1. ordered Ba0.625Sr0.375 (Pmm2, #25): r2SCAN mean Bader charge (Ba) 0.17 e, mean Bader charge (Sr) -0.10 e
2. Au11BaGa (C2/m, #12): r2SCAN mean Bader charge (Ba) 1.41 e, mean Bader charge (Au) -0.20 e, mean Bader charge (Ga) 0.77 e
3. Al2Si4Sr3 (C2/m, #12): r2SCAN mean Bader charge (Sr) 1.32 e, mean Bader charge (Al) 1.20 e, mean Bader charge (Si) -1.59 e
4. Ga4PtSc5 (P4/mmm, #123): r2SCAN mean Bader charge (Sc) 1.45 e, mean Bader charge (Pt) -1.91 e, mean Bader charge (Ga) -1.33 e
5. La3NiSi3 (Imm2, #44): r2SCAN mean Bader charge (La) 1.33 e, mean Bader charge (Ni) -0.80 e, mean Bader charge (Si) -1.06 e
6. ordered Sr0.5Ca0.5Ga2O4 (Imm2, #44): r2SCAN mean Bader charge (Sr) 1.64 e, mean Bader charge (Ca) 1.69 e, mean Bader charge (Ga) 1.90 e, mean Bader charge (O) -1.37 e
7. Cs9Tl4O3 (I23): r2SCAN mean Bader charge (Cs) 0.70 e, mean Bader charge (Tl) -0.49 e, mean Bader charge (O) -1.46 e
8. MoW2 (P-3m1, #164): r2SCAN mean Bader charge (W) -0.08 e, mean Bader charge (Mo) 0.16 e
9. CaMgZn4 (F-43m): r2SCAN mean Bader charge (Ca) 1.29 e, mean Bader charge (Mg) 1.48 e, mean Bader charge (Zn) -0.69 e
10. columbite-(Fe) (FeNb2O6): r2SCAN+U mean Bader charge (Fe) 1.57 e, mean Bader charge (Nb) 2.84 e, mean Bader charge (O) -1.21 e
11. CoO6RuYb2 (P-1, #2): r2SCAN+U mean Bader charge (Yb) 2.02 e, mean Bader charge (Co) 1.42 e, mean Bader charge (Ru) 1.97 e, mean Bader charge (O) -1.24 e
12. Ba4Cu3O9Sn (Pm-3n, #223): r2SCAN+U mean Bader charge (Ba) 1.54 e, mean Bader charge (Cu) 1.02 e, mean Bader charge (Sn) 2.53 e, mean Bader charge (O) -1.31 e
13. Cu4MnSn (F-43m, #216): r2SCAN mean Bader charge (Mn) 0.80 e, mean Bader charge (Cu) -0.22 e, mean Bader charge (Sn) 0.09 e
14. MnO4Te (P21/c, #14): r2SCAN+U mean Bader charge (Mn) 1.62 e, mean Bader charge (Te) 3.41 e, mean Bader charge (O) -1.26 e
15. Br6TeTl2 (P4/mnc, #128): r2SCAN+rVV10 mean Bader charge (Tl) 0.74 e, mean Bader charge (Te) 1.42 e, mean Bader charge (Br) -0.48 e
16. scheelite-type O4OsRb: r2SCAN mean Bader charge (Rb) 0.91 e, mean Bader charge (Os) 2.61 e, mean Bader charge (O) -0.88 e